Computed values

* first intermediate in the aqueous cleavage of the Si-H bond of SiH(SiH3)F-H (a cluster model of silicon) by OH⁻, 3 further explicit waters, etchant at 1 mol/L, associative path; at this point: adduct: ωB97M-V/SMD//B3LYP-D4 Si-H Wiberg bond order (bond to the leaving group) 0.90, intrinsic atomic orbital charge on the central Si 0.92 e, intrinsic atomic orbital charge on the leaving H -0.20 e, Si-O Wiberg bond order (new bond) 0.52
* second transition state in the aqueous oxidation of the Si-H bond of SiH2(GeH3)-H (a cluster model of SiGe) by H2O2 with HF, 3 further explicit waters, etchant at 1 mol/L, its parts already together, multistep oxidation; at this point: H-O forms, Si-H breaks and O-O breaks: ωB97M-V/SMD//B3LYP-D4 Si-H Wiberg bond order (bond to the leaving group) 0.71, intrinsic atomic orbital charge on the central Si 0.69 e, intrinsic atomic orbital charge on the leaving H -0.14 e